Computed values

Compound & System & Method & Result \\
\hline
β-Si3N4(0001) with 6.0 Si-H and 6.0 NH per nm² & recoil ejection of H from the surface, kick along the outward normal to the H atom, which has 1 H-N bond to the surface and lies 0.37 Å below the highest atom, 1.50 nm² cell at 0 K, one trajectory after a recoil of 5.23 eV & r²SCAN molecular dynamics & rise of the H (at 1.84 fs) 0.53 Å; rise of the H (at 4.6 fs) 1.03 Å; rise of the H (at 10.62 fs) 1.54 Å; rise of the H (at 18.39 fs) 2.05 Å; rise of the H (at 26.32 fs) 2.56 Å; rise of the H (at 34.43 fs) 3.06 Å \\
AlN(10-10) fully terminated with F on the top Al atoms and H on the top N atoms, one per atom & recoil ejection of H from the surface, single recoil event of 5.507 eV, H knocked outward at 0° to the surface normal, starting 0.64 Å below the highest atom, 1 H-N bond to the substrate, 0.93 nm² supercell at 0 K & r²SCAN molecular dynamics & rise of the H (at 1.79 fs) 0.53 Å; rise of the H (at 4.32 fs) 1.05 Å; rise of the H (at 8.34 fs) 1.56 Å; rise of the H (at 14.13 fs) 2.07 Å; rise of the H (at 21.44 fs) 2.57 Å \\